Calculated properties

bixbyite In2O3 (Ia-3), N on O's site next to a vacancy of O, net spin 0 μB at charge +3 and 1 μB at charge +2, in a metastable form at charge +2
functional: HSE06
remark: one charge is never the lowest (negative U); the pair isn't bound at some charges; depends on the cell's size
(3+/2+) thermodynamic transition level above the valence band edge: 2.38 eV
(3+/2+) thermodynamic transition level below the conduction band edge: 0.22 eV

Mo (molybdenum) (Im-3m, no. 229), Ti-Cl pair (Ti on Mo's site and Cl on Mo's site), 108-site supercell
functional: RPBE on rescaled r²SCAN geometries
remark: not checked against measurements; only an order of magnitude, with no vibrational entropy
log₁₀ K$_{eq}$ for the pairing reaction X + Y ⇌ XY at 100 °C (dilute limit, concentrations normalized per host atom): 2.6
log₁₀ K$_{eq}$ for the pairing reaction X + Y ⇌ XY at 400 °C (dilute limit, concentrations normalized per host atom): 1.7

wurtzite AlN (P63mc), Hf on Al's site next to Li on Al's site, charge -1, atom: Hf with 5 N at 1.96 to 2.76 Å, part of the defect
functional: HSE06 ΔSCF on r²SCAN geometries
remark: such values missed their lab check, which had only other elements; the frozen core may make Hf's shifts 10 to 20% too large
ΔE$_B$(Hf 4f) relative to Hf_Al (q = +1): -1.26 eV

monoclinic HfO2 (P21/c), C on O's site next to Ti on Hf's site, charge -1, spin 1/2, on the O site with 4 Hf at a mean 2.20 Å, about C1 symmetry, nucleus: Ti with 6 O at 1.93 to 2.36 Å and 1 C at 1.98 Å, part of the defect, 1.98 Å from the atom with the most spin
functional: HSE06
remark: not checked against measurements; this charge is never the stable one
⁴⁷Ti quadrupolar coupling constant: -55.0 MHz
EFG asymmetry parameter η: 0.45